Simulation summary

1. ordered PbSnSe0.5Te1.5 [No. 160], +1% isotropic strain within the (0001) plane: PBEsol0 mean atomic volume 31.1 Å^3/atom
2. Ta5Pd [P4/mmm]: GGA-PBEsol (remark: without LO-TO splitting) highest optical phonon frequency at Γ 175 cm⁻¹
3. ordered Ru3ZnSi1.5Ge0.5 [No. 107]: GGA-PBEsol bulk modulus B 237 GPa
4. Rh2Ni3 [No. 139]: LDA net spin moment 0.30 μB per atom